{"formula": "fluorite-type PtSn2", "sg": "Fm-3m", "case": "Cu substituting for Pt, 1 in 8", "xc": "r2SCAN+SOC", "mean density of states in a window of roughly ±0.4 eV centred on E_F [states/eV per atom]": 0.342}
{"formula": "orthorhombic Ni6PtCo2Fe3", "sg": "Pmm2, no. 25", "case": "neutral Fe-on-Pt antisite (Fe(Pt)), supercell of 48 atoms", "xc": "GGA-PBEsol", "mean density of states in a window of roughly ±0.4 eV centred on E_F [states/eV per atom]": 0.828, "near-E_F spin polarization [%]": -47.50, "net μ_spin per cell [μB]": 64.67, "highest spin magnetic moment among all atomic sites [μB]": 2.832}
{"formula": "orthorhombic Pt2MoSi3", "sg": "Pmc2_1, no. 26", "case": "neutral Mo self-interstitial (Mo(i)), supercell of 24 atoms", "xc": "HSE", "mean density of states in a window of roughly ±0.4 eV centred on E_F [states/eV per atom]": 0.200}
{"formula": "NiAs-type titanium monoselenide", "case": "Cd at the Ti position (Cd(Ti)), 1/18 substitution", "xc": "GGA-PBEsol", "mean density of states in a window of roughly ±0.4 eV centred on E_F [states/eV per atom]": 0.669}
{"formula": "orthorhombic Al3Ni5", "sg": "Pbam, no. 55", "xc": "GGA-PBEsol", "mean density of states in a window of roughly ±0.4 eV centred on E_F [states/eV per atom]": 0.450}
{"formula": "1T-niobium disulfide", "xc": "rVV10", "mean density of states in a window of roughly ±0.4 eV centred on E_F [states/eV per atom]": 0.567}
{"formula": "IrSn", "sg": "P-3m1", "case": "Ta substituting for Sn, 1 in 18", "xc": "LDA", "mean density of states in a window of roughly ±0.4 eV centred on E_F [states/eV per atom]": 0.425}
{"formula": "Nb4AsP3", "sg": "Cm", "case": "neutral Nb vacancy (site 1 of 8), 32-atom cell", "xc": "r2SCAN+D3(BJ)+SOC", "mean density of states in a window of roughly ±0.4 eV centred on E_F [states/eV per atom]": 0.434}
{"formula": "YScCu", "sg": "P31m", "case": "neutral Sc vacancy, 27-atom cell", "xc": "r²SCAN", "mean density of states in a window of roughly ±0.4 eV centred on E_F [states/eV per atom]": 0.845}
{"formula": "monoclinic ordered InP0.6As0.4", "sg": "C2/m, no. 12", "case": "Sn at the P position (Sn(P)) (site 2 of 2), 1/9 substitution", "xc": "r²SCAN", "mean density of states in a window of roughly ±0.4 eV centred on E_F [states/eV per atom]": 0.442}
{"formula": "Ba2Pd6GeAs", "sg": "R-3m", "xc": "GGA-PBEsol", "mean density of states in a window of roughly ±0.4 eV centred on E_F [states/eV per atom]": 0.377}
{"formula": "Nb2V3Al", "sg": "R-3m", "xc": "r²SCAN", "mean density of states in a window of roughly ±0.4 eV centred on E_F [states/eV per atom]": 1.047}
{"formula": "hexagonal tungsten carbide", "sg": "P-6m2, no. 187", "case": "In at the W position (In(W)), 1/18 substitution", "xc": "vdW-DF-cx", "mean density of states in a window of roughly ±0.4 eV centred on E_F [states/eV per atom]": 0.239}
{"formula": "Nb8AsP7", "sg": "Amm2", "case": "neutral Nb vacancy (site 4 of 6), 32-atom cell", "xc": "r²SCAN", "mean density of states in a window of roughly ±0.4 eV centred on E_F [states/eV per atom]": 0.402}
{"formula": "trigonal Pb3Al2La2Ge", "sg": "P3m1, no. 156", "xc": "r²SCAN", "remark": "doubtful: it relaxed to a cell whose proportions differ from the given one's by over 8%", "mean density of states in a window of roughly ±0.4 eV centred on E_F [states/eV per atom]": 0.436, "highest Γ-point phonon frequency of the simulation cell [cm-1]": 217.3, "ΔE_mix vs. P-3m1 LaAlGe2 and P-3m1 LaAlPb2 [meV atom⁻¹]": 50.14}
{"formula": "rhombohedral ZnB₂CrO₆", "sg": "R3̄, rhombohedral", "case": "neutral B on the Zn site, cell size N_atoms = 40", "xc": "HSE", "mean density of states in a window of roughly ±0.4 eV centred on E_F [states/eV per atom]": 0.009, "net μ_spin per cell [μB]": 9, "highest spin magnetic moment among all atomic sites [μB]": 2.562}
{"formula": "Nb3S4", "sg": "P63/m", "case": "Co substituting for Nb, 1 in 12", "xc": "GGA-PBEsol", "mean density of states in a window of roughly ±0.4 eV centred on E_F [states/eV per atom]": 0.435, "near-E_F spin polarization [%]": -8.85, "net μ_spin per cell [μB]": 1.45, "highest spin magnetic moment among all atomic sites [μB]": 1.302}
{"formula": "skutterudite Pt4LaGe12", "case": "neutral H interstitial (H(i)), supercell of 34 atoms", "xc": "GGA-PBEsol", "mean density of states in a window of roughly ±0.4 eV centred on E_F [states/eV per atom]": 0.431}
{"formula": "hexagonal ZnLaSi", "sg": "P6_3/mmc, no. 194", "xc": "GGA-PBEsol", "mean density of states in a window of roughly ±0.4 eV centred on E_F [states/eV per atom]": 0.623}
{"formula": "monoclinic Ru3Mo2Si3Ge2", "sg": "P2/m, no. 10", "case": "neutral Ge-on-Si antisite (Ge(Si)) (next to 2 Ge, 4 Mo, 4 Ru and 4 Si), supercell of 30 atoms", "xc": "HSE", "mean density of states in a window of roughly ±0.4 eV centred on E_F [states/eV per atom]": 0.474}
{"formula": "orthorhombic Cu3PdLa2As4", "sg": "C222, no. 21", "xc": "r²SCAN", "mean density of states in a window of roughly ±0.4 eV centred on E_F [states/eV per atom]": 0.299}
{"formula": "rhombohedral AlRu4Hf3", "sg": "R-3m, no. 166", "xc": "HSE", "mean density of states in a window of roughly ±0.4 eV centred on E_F [states/eV per atom]": 0.313}
{"formula": "InAu2Sb", "sg": "Pm", "case": "neutral Au vacancy (next to 2 Au, 4 In and 2 Sb), 32-atom cell", "xc": "r2SCAN+SOC", "mean density of states in a window of roughly ±0.4 eV centred on E_F [states/eV per atom]": 0.385}
{"formula": "tetragonal RhBa4O6", "sg": "I4/mmm, no. 139", "case": "neutral missing O atom (v(O)) (next to 2 Rh), supercell of 33 atoms", "xc": "HSE", "remark": "doubtful: the result may owe much to the strain of another method's geometry", "mean density of states in a window of roughly ±0.4 eV centred on E_F [states/eV per atom]": 0.203}